DFT results

Formula & Symmetry & System & Theory & Remark & Result \\
\hline
α-cristobalite SiO2(101) with 4.9 single silanols per nm² & - & band of the Si-O stretch of O bonded to Ru and Si (mixed with the motion of the slab's own bonds; one mode per cell) at the reacting site after the step O-H* + Ru(EtCp)(dmpd) → O-Ru(dmpd)* + EtCpH (dmpd = 2,4-dimethylpentadienyl), 1.6 nm² cell & DFT-PBEsol & such values missed their lab check in r2SCAN+rVV10; the product may have lower forms & harmonic wavenumber 1054 1/cm \\
clean Ir(111) & - & band of the rock of CH3 bonded to N (the highest in wavenumber of 3 such; one mode per cell) at the reacting site after the step SiMe3* → SiMe2* + Me* (earlier: SiMe3(NMe2) dissociates at its bond to NMe2), 1.0 nm² cell & DFT-PBEsol & such values missed their lab check in r2SCAN+rVV10; the product may have lower forms & harmonic wavenumber 1142 1/cm \\
clean Mo(110) & - & band of the twist of CH2 bonded to C and Ru (mixed with the rock of CH2 bonded to C and Ru; the lower in wavenumber of 2 such; one mode per cell) at the reacting site after the step Ru(dmbd)(CO)3 → Ru(dmbd)(CO)2* + CO* (dmbd = 2,3-dimethylbutadiene), 1.1 nm² cell & r²SCAN+rVV10 & such values missed their lab check in r2SCAN+rVV10; the product may have lower forms & harmonic wavenumber 746 1/cm \\
hydroxylated alpha-Al₂O₃ (0001) carrying 15.3 × 10¹⁴ bridging OH/cm² & - & band of the bend of OH bonded to Hf (one mode per cell) at the reacting site after the step O-H* + O-Hf(OH)3* → (O)2Hf(OH)2* + H2O (earlier: HfCl4 binds at O-H and loses Cl as HCl, then H2O replaces the grafted group's Cl with OH, releasing HCl (three times)), 1.4 nm² cell & r²SCAN+rVV10 & such values missed their lab check in r2SCAN+rVV10; the product may have lower forms & harmonic wavenumber 459 1/cm; harmonic wavenumber after deuteration (H → D) 342 1/cm \\
(2×1)-reconstructed Si(001) with all other surface sites left bare & - & loss peak (mostly the Sn-H stretch of SnH bonded to three Si) in the infrared difference spectrum (after less before, reacting groups only, field normal to the surface, 20 cm-1 line width) of the step H* + H* → H2(g) (at the two atoms of one dimer (Si-H and Sn-H)), 2.4 nm² cell & r²SCAN+rVV10 & the product may have lower forms & harmonic wavenumber 1877 1/cm \\
HfO₂ & Pca2₁ & nitrogen-for-oxygen substitution neighboring a carbon-for-oxygen substitution, charge -1, at a 4-fold site of O, C1 symmetry, local vibrational mode: the only one, mainly a stretch of Hf-C & RPBE at r²SCAN's lattice & its lab check passed, but had no case like this; may lie within the host's longitudinal optical band & harmonic wavenumber 797 1/cm \\
clean Rh(111) & - & band of the in-plane vibration of H bonded to three Rh (the higher in wavenumber of 2 such; one mode per cell) at the reacting site before the step Et* + H* → C2H6 (earlier: C2H6 dissociates at a bond to H), 1.0 nm² cell & rev-vdW-DF2 & such values missed their lab check in r2SCAN+rVV10 & harmonic wavenumber 814 1/cm \\
a-InGaZnO₄ surface at a coverage of 6.9 OH/nm² & - & band of the bend of OH bonded to two Zn (the higher in wavenumber of 2 such; one mode per cell) at the reacting site after the step O-H* + MoO2Cl2 → O-MoO2Cl* + HCl, 1.2 nm² cell & r²SCAN+rVV10 & such values missed their lab check in r2SCAN+rVV10; one small patch, and a learned potential made the glass; the product may have lower forms & harmonic wavenumber 809 1/cm \\
hexagonal GaN & - & phosphorus-for-nitrogen substitution neighboring a fluorine-for-nitrogen substitution, charge +2, Cs symmetry, local vibrational mode: the highest of 4, in a phonon gap & PBEsol at r²SCAN's lattice & its lab check passed, but had no case like this & harmonic wavenumber for a supercell of 72 lattice sites with single-k-point sampling 498 1/cm \\
p(2×2)-O on Ru(0001) at a quarter monolayer in hcp hollows & - & band of the antisymmetric In-C stretch of CH3 bonded to In (one mode per cell) at the reacting site after the step InMe3 → InMe2* + Me*, 1.0 nm² cell & DFT-PBEsol & such values missed their lab check in r2SCAN+rVV10; another conformer than in r2SCAN+rVV10; the product may have lower forms & harmonic wavenumber 543 1/cm \\